Compound, Symmetry, System, Method, Remark, Result
TiPd3Zn2, "P4/mmm, tetragonal", -, r²SCAN+D3(BJ), -, formation energy from the elements -0.61 eV/atom
InGa5Sb6, P3m1, "-3% biaxial strain in the (10-10) plane, other dimensions held", DFT (r2SCAN), -, wavenumber of the lowest-lying optical phonon at the Brillouin zone centre (negative if imaginary) 24.18 1/cm
TiPtAg, "P4/nmm, tetragonal", -, hybrid DFT (HSE06), -, wavenumber of the lowest-lying optical phonon at the Brillouin zone centre (negative if imaginary) 75.83 1/cm
ZnHgO2, "C2/c, monoclinic", -, hybrid DFT (HSE06), -, formation energy from the elements -0.78 eV/atom
Ta5Pt, "C2/m, monoclinic", +1.5% biaxial strain in the (100) plane, DFT (r2SCAN), -, theoretical VBM–CBM gap 0.00 eV
Pb4Sn2SeSTe4, "C2, monoclinic", -, r²SCAN+rVV10, doubtful: the cell and its end members may not have kept one structure, ΔH_mix relative to Pb2SnSeTe2 (Imm2) and Pb2SnSTe2 (Imm2) 0.171 meV atom⁻¹
Mg6ZnO7, I4/mmm, +1.6% biaxial strain in the (110) plane, DFT (PBEsol), without LO-TO splitting, top zone-centre optical mode 633 1/cm
BaRh2Sn2, "I4/mmm, tetragonal", -, r²SCAN+rVV10, -, formation energy from the elements -0.67 eV/atom
MoPd6Zn, P4/mmm, -, DFT-LDA, doubtful: it includes the strain energy of another functional's geometry, formation energy from the elements -0.24 eV/atom
WSi, P213, -, OFR2, -, electronic density of states near the Fermi level (within about 0.2 eV) 0.578 states/eV per atom
Fr2MoAgI6, "Fm-3m, cubic", -, DFT (PBEsol), -, Hill-averaged shear modulus G_H 9.86 GPa; E_Hill 26.24 GPa; elastic modulus C11 39.58 GPa; elastic modulus C12 19.03 GPa; elastic modulus C44 9.59 GPa; maximum local spin moment 2.371 μ_B
NaCuInGaTe4, "I-4, tetragonal", -, PET-OMAD-S (machine-learned potential), -, wavenumber of the lowest-lying optical phonon at the Brillouin zone centre (negative if imaginary) 27.32 1/cm